First-principles data

[r²SCAN+rVV10] rhombohedral CrP2Se6 (R3, No. 146): layer work function = 6.01 eV, layer net moment = 2 μB per formula unit, layer thickness between outermost nuclei = 3.37 Å, layer strain when freed = 0.0 %, layer spacing in the crystal = 6.65 Å, shortest contact between layers = 3.83 Å
[HSE] perovskite TlCrO3(100) slab, outermost layer 2 O, subsurface TlO, from the bulk band edges: ionization potential = 6.64 eV